[hybrid DFT (HSE06)] 4H-SiC, (B_Si + v_Si) complex, h-site Si next to h-site Si, N↑ − N↓ equivalent to 2 μB with defect charge -1 and 3 μB with defect charge -2, not the ground-state form but a metastable one at charge -1 (remark: may be a broken-symmetry spin state; the spin is unsure; the pair isn't bound at some charges; such values missed their lab check): E(q = -1, Req of q = -2) − E(q = -1, Req of q = -1) = 0.23 eV, Huang–Rhys factor in charge state -1, starting from the geometry of charge state -2 = 3.4, effective vibrational energy ħΩ of the charge -1 state along the -1/-2 configuration coordinate = 53 meV, E(q = -2, Req of q = -1) − E(q = -2, Req of q = -2) = 0.23 eV, Huang–Rhys factor in charge state -2, starting from the geometry of charge state -1 = 3.4, effective vibrational energy ħΩ of the charge -2 state along the -1/-2 configuration coordinate = 53 meV
[harmonic transition-state theory on RPBE//rev-vdW-DF2] H–I bond scission of HI* to H* + I* over Mo(321) (remark: the saddle is mainly another motion than the bond's breaking): 200 °C forward rate constant, log10(k/s⁻¹) = 11.3, 300 °C forward rate constant, log10(k/s⁻¹) = 11.5, 400 °C forward rate constant, log10(k/s⁻¹) = 11.6, base-10 logarithm of the per-site reverse rate constant in s⁻¹ at 300 °C and unit coverages = -9.6, log10 of the probability of reaction per surface impingement from the gas at 300 °C = -0.4
[hybrid DFT (HSE06)] unsaturated bond on a C atom bonded to three Si atoms, close to the interface of SiO2 on the polar faces of 4H-SiC, model 4, 0.8 Å into the 4H-SiC from interface 2, the C face, (000-1), of 4H-SiC against SiO2, total charge 0, reaction: C• + H2 → C-H + H (remark: one path at one site in one model; this method missed its lab check): ΔEIS vs. DB⁰ + H2(g) = 0.70 eV, transition-state energy relative to the isolated neutral dangling bond and gas-phase H2 = 0.80 eV, reaction energy at infinite separation of reactants and products = 0.16 eV
[PBEsol (partly with r²SCAN force constants) + T-matrix and Boltzmann transport] β-Si3N4, Y_Si defect, -1 charge state, 1 × 10²⁰ defects per cm³, excluding scattering by free carriers, isotropic average (remark: the same calculation in r2SCAN missed its lab check on dopants that give free carriers; the defect's scattering is probably a little low; this method makes the pure crystal's conductivity far too high; a defect's relative effect may be much too large): κL reduction at 300 K = 71 %
[r²SCAN-D4//ωB97X-D3(BJ)] gaseous Zn(OAc), name: (acetato)zinc (remark: not checked against measurements): vertical IP = 8.29 eV, first adiabatic ionization energy = 8.09 eV, EA_v = 1.28 eV, AEA (anion rearranges) = 1.68 eV, vertical detachment energy (VDE) of the structurally rearranged anion = 2.41 eV
[a collision-limit estimate on ωB97M(2)//PBE0-D3(BJ)] gas-phase reaction Pb(NEt2)2 → Pb(NEt2) + NEt2 (remark: not checked against measurements): log10(k∞,max/s⁻¹) at 200 °C = -0.9, log10(k∞,max/s⁻¹) at 300 °C = 2.8, log10(k∞,max/s⁻¹) at 400 °C = 5.4
[r²SCAN ΔSCF] W(001)/o-Hf0.5Zr0.5O2/W(001) capacitor with an excess of 6.0 O/nm², added O atom (bonded to 6 W at 1.96 to 2.52 Å; 3.0 Å into the electrode from the electrode's outer plane that the polarization points towards) at interstitial O (3.0 Å into the electrode from the electrode's outer plane that the polarization points towards) in a stack (remark: atoms' shifts narrowly missed their lab check; one small model of the interface; the stack has a lower, rebuilt form): O 1s CEBE (zero at EF, scale calibrated to one measured line) = 532.38 eV
[ωB97M-V//PBE0-D3(BJ)] gas-phase reaction Ge(OEt)4 + NH3 → Ge(NH2)(OEt)3 + EtOH (remark: not checked against measurements; the barrier from the reactants' complex may be much higher): single-step enthalpy of the transition state relative to separated reactants at 298 K = 72.5 kJ mol⁻¹, ΔG^‡ at 298 K, 1 bar for one step, referenced to isolated reactants = 120 kJ mol⁻¹, ΔG^‡ at 500 K, 1 bar for one step, referenced to isolated reactants = 153 kJ mol⁻¹, ΔG^‡ at 700 K, 1 bar for one step, referenced to isolated reactants = 185 kJ mol⁻¹
[r²SCAN+rVV10] clean (100)-oriented TiN surface, reaction Ru(tmm)(CO)3 → Ru(tmm)(CO)2* + CO* (Ru(tmm)(CO)3 = tricarbonyl(trimethylenemethane)ruthenium) at a full inhibitor layer of methanethiol (bound by MeSH → CH3S* + ½ H2; 6.2 per nm²), 1.78 nm² supercell (remark: not checked against measurements): E(adsorbed products) − E(separated reactants) = 1.00 eV
[HSE06 on r²SCAN+rVV10 geometries] trilayer slab of one MoS2 layer beneath two WS2 layers with atomic planes in the sequence AbA BaB AcA from bottom to top, stacking listed bottom to top, anions in uppercase, layers strained to a common in-plane lattice constant (remark: not checked against measurements): valence band edge Ev at the zone centre relative to the vacuum above the top surface = -5.673 eV, fraction of the VBM probability density in layer 1 from the bottom = 11 %, fraction of the VBM probability density in layer 2 from the bottom = 58 %, fraction of the VBM probability density in layer 3 from the bottom = 31 %, CBM energy at the K point referenced to the top-surface vacuum level = -4.249 eV, share of the CBM partial charge density in layer 1 from the bottom = 100 %
[RPBE] Ru at the coincidence interface of Cu(111) with Ru(0001), 1 solute per 0.72 nm², 13:12 surface unit cell match, twist angle 16.1°, Ru strain -2.7% and -2.7% (remark: the same calculation in r2SCAN missed its lab check; an idealized interface, with no sites tried inside the Ru; the conductor would break within itself first): Rice-Wang strengthening energy per solute atom (positive = strengthening, negative = embrittling), solute remaining on the Ru surface = 0.79 eV
[r²SCAN+rVV10] borophosphosilicate glass with three B and two P to 14 Si (modelled as Si28B6P4O75), reaction B-O + NH3 → B-NH2 + H-O of one molecule with one B-O bond, at one 1.37 Å bond picked as typical, with the attacked B bonded to 3 O, and the leaving O to 1 B and 1 Si at an angle of 138° to the bond, at the transition state (remark: the glass is a bond-switching model): partial-Hessian imaginary frequency (remaining host atoms fixed) = 834 cm^-1, distance between the attacked B and the leaving O = 2.17 Å, distance from the molecule-derived N to the attacked B site = 1.53 Å, r(N_mol···H_transferred) = 1.19 Å, d(O_leaving–H_transferred) = 1.30 Å
[DFT (r2SCAN)] Si on Hf's site in a stack of monoclinic HfO2(010) between TiN(001) electrodes with 7.5 more O per nm², 3.4 Å from the electrode's outer plane at interface 1, in the monoclinic HfO2, at a site bonded to 7 O, 9.4×10¹³ per cm² (remark: one site in one model; the defect moves or rebonds away from this site): number of electrons donated to the metal gate by the defect, Bader partitioning = 0.01, closest-neighbor bond length of the Si atom, to O = 1.71 Å, silicon Bader charge = 3.31 e
[PBE0-D3(BJ)/SMD//B3LYP-D4 with 12 explicit outer waters] ionization equilibrium [Al(C2O4)(H2O)4]⁺ ⇌ H⁺ + [Al(C2O4)(OH)(H2O)3] in aqueous media, ligand, in any protonation state: oxalate (remark: the same calculation in ωB97M-V/SMD missed its lab check; the method's mean absolute error on like measurements is 2.2 log units): acid dissociation constant (pKa) at 25 °C = 6.8
[CCSD(T)//ωB97X-D3(BJ)] dissociative electron ionisation of an isolated PbCl3 molecule giving neutral PbCl2, Cl⁺ and 2 outgoing electrons (remark: not checked against measurements): reaction threshold energy from thermochemistry at 0 K = 13.87 eV
[r²SCAN on r²SCAN+rVV10 geometries] As-doped 2H-MoS2 (P63/mmc, 6.25% of S sites substituted, 2.3×10²¹ cm⁻³), layered crystal in bulk form, ordered neutral dopants, lattice vectors from the r2SCAN+rVV10-relaxed undoped crystal (remark: the same calculation in HSE06 missed its lab check): SOC-induced change in optical effective mass (undoped host, rigid bands, same hole concentration) = 0.0 %